GGA-PBE predicts that a (010)-oriented Al3BP4 surface [Cm] (9.3 Å thick film) has a surface formation energy of 0.6 J/m2.
rSCAN predicts that rock salt MgSe [Fm-3m] has a cell volume per atom of 20 Å³/atom.
GFN1-xTB (tight binding) predicts that neutral silicon on the germanium site (site 3 of 4) in Ge4SiC [P3m1] (24 atoms per supercell) has a N(E) within ~0.4 eV of EF of 0.154 states/eV per atom.
GGA-PBEsol predicts that a (10-10)-oriented wurtzite ZnS surface [P6_3mc] (16.4 Å thick film) has a surface formation energy of 0.5 J/m2.
PBE0 gives an atomically thin sheet of SnSSe [P2/m] (layer count 5) an ionization potential (IP) of 7.0 eV.
HSE06@PBE gives a (10-10)-oriented wurtzite CdTe surface (16.2 Å thick film) an electron affinity χ of 4.0 eV. In experiments on CdTe (F-43m), the electron affinity is 4.28 eV (p-type).
GGA-PBEsol predicts that a (11-20)-oriented InAlCO surface [P3m1] (8.5 Å thick film) has a N(E) within ~0.2 eV of EF of 0.154 states/eV per atom.
PBE0 predicts that a neutral O interstitial in SnGeSi2O8 [Cmm2] (24-atom cell) has a calculated largest energy gap near the Fermi level of 5.404 eV and a calculated electronic gap between occupied and empty levels of 5.404 eV.
PBE+D4 predicts that an atomically thin sheet of SbGaSe2Te [R3m] (layer count 2) (remark: doubtful) has a WF of 4.3 eV.
HSE predicts that a neutral oxygen self-interstitial in TiSiO4 [Cmmm] (24 atoms per supercell) has a calculated largest energy gap near the Fermi level of 3.103 eV and a calculated electronic gap between occupied and empty levels of 3.103 eV.
LDA predicts that a (11-20)-oriented ordered Sc0.5In0.5N surface [R-3m] (6.5 Å thick film) has an ionization potential (IP) of 4.7 eV.
PBE+D3(BJ) gives MgCd3O4 [Pm-3m] (remark: doubtful: it includes the strain energy of another functional's geometry) an alloy formation enthalpy from the Fm-3m parent compounds MgO and CdO of 94.53 meV per atom.
SevenNet-0 (machine-learned potential) gives a neutral oxygen self-interstitial in inverse spinel CdIn2O4 [Imma] (28-atom supercell, referenced to the pure elements) a formation enthalpy of 1.6 eV.
GGA-PBEsol predicts that the neutral calcium vacancy in CaSnO3 [R-3] (30 atoms per supercell) has a largest single-site spin moment (m_max) of 0.300 Bohr magnetons.
revPBE predicts that the (110) surface of Nb [Im-3m] (9.4 Å film) (remark: doubtful: it includes the strain energy of another functional's geometry) has a surface formation energy of 2.0 J/m2. In experiments on Nb (Im-3m), the mean surface energy is 2.1 J/m² (high temperature, printed temperature unit doubtful).
GGA-PBEsol predicts that a (11-20)-oriented NiFe surface [P-6m2] (4.9 Å thick film) has a magnetic moment per atom of 1.8 μ_B/atom.